Calculations on the reaction AsH3(g) + H* → AsH2* + H2(g) (exchange with a surface group; the two bonds swap partners) at a surface Si atom on H/Si(111) (1.15 nm² supercell) with r²SCAN+rVV10 yield a zero-point correction to the activation barrier (from the adsorbed state) of -0.07 eV, a zero-point correction to the transition-state energy (relative to the separated reactants) of -0.05 eV, a zero-point correction to the adsorption energy before reaction of 0.02 eV and a zero-point correction to the reaction energy (from the separated reactants to the separated products) of -0.10 eV.
Calculations on the etch step (*O)4Si + HF(g) + HF(g) → (*O)3SiF + *OH + HF(g) (HF breaking the Si-O back bond, with a second HF as the proton's relay) on bare α-quartz SiO2(0001), closed by siloxane bridges (1.44 nm² cell) with r²SCAN+rVV10 yield a zero-point correction to the activation barrier (from the adsorbed state) of -0.03 eV, a zero-point correction to the transition-state energy (relative to the separated reactants) of 0.11 eV, a zero-point correction to the co-adsorption energy of both molecules before reaction of 0.15 eV and a zero-point correction to the reaction energy (from the separated reactants to the separated products) of 0.09 eV.
With r²SCAN+rVV10, we obtain for the reaction SiH4(g) → SiH3* + H* (dissociative adsorption) at the two atoms of one dimer (bare Si and bare Si) on clean Si(001)-2×1, with one Ge atom in the nearest like top site that isn't bonded to the site (2.36 nm² cell) a zero-point correction to the activation barrier (from the adsorbed state) of -0.02 eV, a zero-point correction to the transition-state energy (relative to the separated reactants) of 0.02 eV, a zero-point correction to the adsorption energy before reaction of 0.04 eV and a zero-point correction to the reaction energy (from the separated reactants to the product) of 0.06 eV.